Calculated properties

* ScInN2 (P-4m2): LDA (VWN) (remark: doubtful: it includes the strain energy of another functional's geometry) energy of mixing from InN and ScN in the F-43m structure 7.268 meV/atom
* As2 B2 Ba1 O7 (R32, no. 155): GGA-PBEsol volume 12.7 Å³ per atom
* Ca1 Li1 N1 (P42/mmc, no. 131): PBEsol on HSE06 bands with spin–orbit coupling electron mobility at 300 K (mean over directions) 243.6 cm²/(V s), electron mobility at 300 K (in the basal plane) 223.3 cm²/(V s), electron mobility at 300 K (along c) 284.1 cm²/(V s)
* Ba2 O4 Sc1 (I4/mmm, no. 139): AM05 volume 16.3 Å³ per atom
* Ba1 O6 Pb1 Ti2 (P4mm, no. 99): r2SCAN+rVV10 volume 12.5 Å³ per atom
* Ir1 Pt3 (I4/mmm, no. 139): PET-MAD-S 1.6 (machine-learned potential) formation energy 0.07 eV per atom
* Ag2 In1 Ta1 (F-43m, no. 216): PET-OMAD-S (machine-learned potential) bulk modulus 127 GPa
* Al1 As1 Ga2 S3 (Cm, no. 8): PBE0-1/3 calculated band gap 3.06 eV
* Al1 Nb1 O6 Sn2 (Pmm2, no. 25): GGA-PBEsol (remark: doubtful: it relaxed to a cell whose proportions differ from the given one's by over 8%) volume 12.2 Å³ per atom
* Mo1 Nb1 Si4 (P4/mmm, no. 123): WC volume 14.0 Å³ per atom
* As1 In1 Ru1 (P-62m, no. 189): MACE-MPA-0 (machine-learned potential) formation energy 0.11 eV per atom
* S2 Se1 Te2 Zn5 (Cm, no. 8), (001) biaxial strain, ε = -1%: DFT-LDA calculated band gap 0.92 eV